Simulation summary

With r2SCAN, we obtain for Cu5ZnO8 [F-43m] an average atomic basin volume of copper from Bader analysis of 8.1 Å3, an average atomic basin volume of zinc from Bader analysis of 10.4 Å3 and an average atomic basin volume of oxygen from Bader analysis of 11.1 Å3.
Calculations on AgCoY4 [C2/c] with r2SCAN yield a shortest Y–Co bond length of 2.72 Å and a shortest Y–Ag bond length of 3.04 Å.